Simulation summary

## diamond cubic Si (space group Fd-3m, No. 227), N–Bi defect pair (N_i–Bi_Si), charge +1, spin 1/2, about Cs symmetry, nucleus: Bi with 4 Si at 2.64 to 2.77 Å, part of the defect, 3.38 Å from the atom with the most spin
HSE06 results
remark: sensitive to the k-mesh
Voronoi spin population of the atom: 0.065 electrons
l = 0 projected spin population in the atom's PAW sphere: 0.030 electrons
spin-up minus spin-down p occupation in the atom's PAW sphere: 0.006 electrons
d-orbital spin population in the atom's PAW sphere: 0.009 electrons

## zinc-blende GeSi, K incorporated on the Ge sublattice (K_Ge)
r2SCAN results
net atomic charge of K from Bader analysis, defect charge state +1: 0.72 e
net atomic charge of K from Bader analysis, defect charge state 0: 0.68 e

## monoclinic HfO2, H–Sc defect pair (H_i–Sc_Hf), most stable geometry for each charge state
DD-r2SCAN results
remark: the supercell may bias an open shell's anisotropy; not checked against measurements
lowest principal value of the defect elastic dipole, q = +1, Fermi energy at the valence-band maximum (expansion positive): -2.9 eV
middle eigenvalue of the elastic dipole tensor, charge state +1, EF at the valence band maximum (positive for lattice expansion): 0.3 eV
highest principal component of the elastic dipole tensor, P_max (charge state +1, Fermi level at the valence band maximum, positive for expansion of the host): 7.8 eV

## reaction MoH2(cyclo[C(CH2CH2)CHCHCHCH])(EtCp)* → MoH2(EtCp)* + cyclo[C(CH2CH2)CHCHCHCH]* on Mo(110)
harmonic transition-state theory on optB88-vdW//rev-vdW-DF2 results
remark: the same calculation in rev-vdW-DF2 missed its lab check on barriers; an adsorbate's ring lies on the surface, and has nearly left its metal
log10(k1/s⁻¹), forward step, T = 200 °C: 10.3
log10(k1/s⁻¹), forward step, T = 300 °C: 10.8
log10(k1/s⁻¹), forward step, T = 400 °C: 11.1

## In-Ga-Zn oxide (amorphous, 3:1:1 metal atomic ratio), hydroxyl's H at an O vacancy holding two H (charge +2)
HSE06 on r2SCAN geometries results
remark: such values missed their lab check, which had only other elements; a learned potential made the glass; some sites include a lasting rearrangement of the glass
²H nuclear quadrupole coupling constant C_Q (mean absolute value, 8 sites): 0.245 MHz
minimum magnitude of the ²H quadrupolar coupling constant C_Q over 8 sites: 0.205 MHz
²H C_Q magnitude (max. of 8 sites): 0.288 MHz
²H NQCC (C_Q) magnitude scatter (1σ, N = 8 sites): 0.032 MHz

## reaction NH3* → NH2* + H* on Ru(10-15) precovered with 0.6 p-cymene per nm², 1.69 nm² cell, cymene: p-cymene
harmonic transition-state theory on optB88-vdW//rev-vdW-DF2 results
remark: the same calculation in rev-vdW-DF2 missed its lab check on clean surfaces' barriers; the barrier may be too high, as the path starts above the reactants' lowest state; the search may have missed a lower arrangement of the layer
log10(k1/s⁻¹), forward step, T = 200 °C: 4.8
log10(k1/s⁻¹), forward step, T = 300 °C: 6.2
log10(k1/s⁻¹), forward step, T = 400 °C: 7.2
log₁₀(k_−1/s⁻¹), reverse step, per site with θ = 1 for each reacting adsorbate, T = 300 °C: -0.8

## CHCCHCO* on Al/Ru-terminated RuAl(110)
optB88-vdW//rev-vdW-DF2 results
remark: the same calculation in rev-vdW-DF2 missed its lab check on binding energies
G_ads (harmonic), 10 Pa, 200 °C: -2.56 eV
G_ads (harmonic), 10 Pa, 300 °C: -2.24 eV
G_ads (harmonic), 10 Pa, 400 °C: -1.92 eV

## In-Ga-Zn oxide (amorphous, 1:4:1 metal atomic ratio), O atom (bonded to 2 In and 1 Ga; 3.91 Å from the defect) at an O vacancy (charge 0; the missing O was bonded to 3 In and 1 Ga; nearest metals Ga at 1.6 Å, In at 1.8 Å, In at 2.6 Å, In at 2.7 Å and Ga at 3.2 Å)
LAK on r2SCAN geometries results
remark: such values missed their lab check; a learned potential made the glass
¹⁷O NMR quadrupolar coupling parameter C_Q: 3.58 MHz

## alpha-quartz SiO2, S–Ge defect pair (S_O–Ge_Si), charge +1, spin 1/2, about C1 symmetry, nucleus: O with 2 Si at 1.62 Å, 3.31 Å from the atom with the most spin
r2SCAN on HSE06 geometries results
¹⁷O NQCC: -5.00 MHz
Voronoi spin population of the atom: 0.017 electrons

## one CO molecule on free-standing graphene with a hexavacancy formed by removing one six-membered ring
r2SCAN+rVV10 results
remark: r2SCAN+rVV10 missed its lab check on the few such cases measured; the molecule can also react with the sheet
Ead at the equilibrium physisorption distance (negative means bound): -0.140 eV

## CCHCHC(ads) → CHCHC(ads) + C(ads) on Pt(111)
r2SCAN+rVV10//rev-vdW-DF2 results
remark: the same calculation in rev-vdW-DF2 missed its lab check
activation barrier relative to the adsorbed reactant: 1.87 eV

## shorted FeCAP made of (001)-oriented Pca21 ZrO2 and W(110) electrodes, 8 cation planes thick, bcc W strained to fit the film, abrupt single-domain model, polarization counted from cubic fluorite, with 1/2 F added for each outermost cation at its top interface, polarized toward the top interface
PBEsol on r2SCAN+rVV10 geometries results
remark: the same calculation in HSE06 missed its lab check
electron barrier height for polarization directed away from the interface: 1.32 eV
electron barrier height for polarization directed toward the interface: 1.48 eV
hole injection barrier at the electrode from which the polarization points away: 2.52 eV
depth of the valence-band maximum below the electrode Fermi level (P toward the interface): 2.36 eV

## N_O substitutional defect near the Al2O3/Al0.25Ga0.75N(0001) interface, 1.7 Å inside the a-Al2O3 layer, measured from interface 2 with the N-face (000-1) of Al0.25Ga0.75N, site bonded to 3 Al atoms
TASK results
remark: one site in one model; shallow levels aren't counted; the defect moves or rebonds away from this site
lowest-energy charge state with the Fermi level at the Al0.25Ga0.75N valence band edge: 0.00 e
stable defect charge state at EF = EC of Al0.25Ga0.75N: -1 e

## initially bare Al(110), then modified (added Br: 1.1 per nm²), recoil ejection of AlBr from the surface, kick along the outward normal to the group AlBr as a whole, which has 7 Al-Al bonds to the surface and whose Al lies 2.32 Å below the highest atom, 0.90 nm² cell at 0 K, one trajectory after a recoil of 2.765 eV
r2SCAN molecular dynamics results
Ek of AlBr normal to the surface (t = 23.44 fs): 2.41 eV
Ek of AlBr normal to the surface (t = 50.71 fs): 1.73 eV
Ek of AlBr normal to the surface (t = 81.88 fs): 1.11 eV
Ek of AlBr normal to the surface (t = 120.84 fs): 0.67 eV
Ek of AlBr normal to the surface (t = 171.48 fs): 0.38 eV

## WSi2 (space group I4/mmm, No. 139), vacancy-mediated migration of Fe, on the W sublattice, in a pair with one W vacancy
RPBE on r2SCAN geometries results
remark: not checked against measurements; may not be converged with the cell's size
impurity–vacancy binding energy (positive if attractive): 0.14 eV

## non-crystalline In2O3, H atom (of a hydroxyl; nearest O at 1.022 and 1.58 Å; its O has In at 2.11 Å (which has 6 O), In at 2.24 Å (6 O), In at 2.40 Å (5 O)) at interstitial H (charge -1; as a hydroxyl; nearest metals In at 2.4 Å, In at 2.5 Å, In at 2.7 Å, In at 2.9 Å and In at 2.9 Å)
HSE06 on r2SCAN geometries results
remark: such values missed their lab check, which had only other elements; a learned potential made the glass; it may ionize in a larger cell; metals trap two of the electrons, and in HSE06 such forms are almost never as stable as charge +1; includes a lasting rearrangement of the glass
²H quadrupole coupling constant C_Q: 0.146 MHz
asymmetry ηQ of the quadrupole coupling tensor: 0.14